DFT results

r2SCAN+rVV10 run on layered hexagonal (held flat) GaN with Sc on 41.7% of the cation sites, clamped to the wurtzite phase's (0001) plane at -1% biaxial strain, one quasi-random Ga28Sc20N48 cell (remark: not checked against measurements) finished: unit-cell dimension a = 3.300 Å, unit-cell parameter c = 4.852 Å
r2SCAN + T-matrix and Boltzmann transport run on zincblende aluminum phosphide (No. 216), substitutional Na impurity at the Al site, charge -2, defect conc. 1E20 cm-3, w/o free-carrier scattering (remark: this method missed its lab check on dopants that give free carriers; the defect's scattering is probably a little low) finished: average rate of phonon scattering by defects at 1 THz = 0.29 ns⁻¹, average rate of phonon scattering by defects at 1.5 THz = 1.8 ns⁻¹, average rate of phonon scattering by defects at 2 THz = 13 ns⁻¹, average rate of phonon scattering by defects at 3 THz = 120 ns⁻¹, average rate of phonon scattering by defects at 4 THz = 120 ns⁻¹, average rate of phonon scattering by defects at 6 THz = 92 ns⁻¹
rev-vdW-DF2 with HSE06 band edges run on sinoite (disilicon dinitride oxide), substitutional B impurity at the O site, Δμi = 0 for all elements, relative to the elemental phases (remark: not checked against measurements) finished: E_form (EF at midgap) = 8.73 eV, equilibrium charge state for a mid-gap Fermi level = 0.00 e
r2SCAN+rVV10 run on amorphous phosphosilicate with a 1:8 phosphorus-to-silicon atom ratio (represented by Si32P4O74), reaction P-O + H2O → P-OH + H-O of one molecule with one P-O bond, at one 1.58 Å bond picked for a low transition state and for a low product, with the attacked P bonded to 4 O, and the leaving O to 1 P and 1 Si at an angle of 147° to the bond (remark: the glass is a bond-switching model) finished: zero-point energy correction to the pre-reaction complex energy (relative to the free gas and the empty glass) = 0.11 eV
r2SCAN ΔSCF on r2SCAN+rVV10 geometries run on hydroxylated (111) surface of bixbyite-type Y2O3 with a bridging OH coverage of 3.1 nm⁻², surface Y atom (bonded to 5 O, and to 2 C of the adsorbate; 1.6 Å below the adsorbate-free surface's top heavy atom) beside the adsorbed product of the step OH* + aniline → NHPh* + H2O, adsorption density 0.52 nm⁻² (remark: its lab check passed, but had no case like this; the product may have lower forms; less sure for a transition metal in a compound) finished: Y 3d5/2 binding energy shift relative to the substrate peak = 0.21 eV, Y 3d5/2 XPS shift due to initial-state effects, measured from the substrate's own peak = 0.32 eV, final-state relaxation term in BE(Y 3d5/2) − BE(substrate Y 3d5/2) = -0.11 eV
r2SCAN+rVV10 run on Ni(acac)2 adsorbed on α-cristobalite SiO2(101) with 4.9 single silanols per nm², adsorbed without dissociation, 0.61/nm² (remark: this method missed its lab check) finished: adsorption energy, defined as E(adsorbate/surface) − E(surface) − E(free adsorbate) = -1.46 eV
r2SCAN meta-GGA run on Σ3 [1-10] (22-1)/(001) asymmetric tilt boundary in CsCl-type RhAl (remark: not checked against measurements) finished: work of separation (W_sep) = 3.57 J m-2
PBE0-D3(BJ)//ωB97X-D3(BJ) run on gas-phase ion-pair formation e⁻ + MgMe(NH2) → MgMe⁺ + NH2⁻ + e⁻ (remark: not checked against measurements) finished: thermochemical threshold at 0 K = 9.55 eV
RPBE//rev-vdW-DF2 run on fragmentation of surface-bound Ni(CH3N(CH3)CHCH(CH3)O) into adsorbed atomic nickel and adsorbed CH3N(CH3)CHCH(CH3)O on the silicon-terminated NiSi2(111) facet finished: activation energy from the adsorbed reactant = 0.45 eV
CCSD(T)//ωB97X-D3(BJ) run on dissociative electron attachment to gas-phase TeOF3 yielding TeOF2⁻ + F (remark: not checked against measurements) finished: thermochemical threshold at 0 K = -0.14 eV
r2SCAN+rVV10 run on initially bare TiN(100), after adsorbing 1.4 F per nm², removal of one surface atom as TiF(g), 0.71 nm² cell (remark: not checked against measurements; an upper bound) finished: E_rem, lowest value among the sites found, any ligands sourced from the surface = 7.77 eV
harmonic transition-state theory on optB88-vdW//rev-vdW-DF2 run on splitting of chemisorbed AlH(CH3)I into adsorbed AlH(CH3) and an iodine adatom on Al-terminated θ-CuAl2(001) (remark: the same calculation in rev-vdW-DF2 missed its lab check on barriers; an earlier saddle may be higher) finished: log10 of the forward rate constant in s⁻¹ at 200 °C = 11.6, log10 of the forward rate constant in s⁻¹ at 300 °C = 11.7, log10 of the forward rate constant in s⁻¹ at 400 °C = 11.8, log10 of the site-normalized backward rate constant in s⁻¹ at unit coverages, 300 °C = 12.0, log10 of the reactive uptake coefficient per gas-surface collision at T = 300 °C = 0.0